{"formula": "ZrHfC", "sg": "R3m", "xc": "GGA-PBE", "formation energy [eV atom⁻¹]": -0.7}